* monoclinic K2Li2Be3F10 in P2/c, monoclinic: r2SCAN+rVV10 E_form -3.36 eV/atom